DFT results

According to r2SCAN + spin-orbit coupling, half-Heusler YNiBi (remark: The undoped crystal's own electrons and holes change the coefficient by 10 μV/K or more up to 10¹⁸ per cm³ at 300 K, up to 10¹⁹ at 600 K and up to 10²⁰ at 900 K, and the second set's often at heavier doping and lower temperature too. Those values, of which some even have their sign reversed, hang on the gap, and on giving electrons and holes the same relaxation time. HSE06 gives these bands a gap of 0.17 eV) has a carrier concentration n = p in the undoped material at 300 K of 5.8e+17 per cm³, a carrier concentration n = p in the undoped material at 600 K of 1.2e+19 per cm³ and a carrier concentration n = p in the undoped material at 900 K of 4.3e+19 per cm³.

At the HSE06 + spin-orbit coupling level, Ba4BiAsO (No. 107) shows a carrier concentration n = p in the undoped material at 600 K of 1.8e+16 per cm³ and a carrier concentration n = p in the undoped material at 900 K of 3.7e+17 per cm³.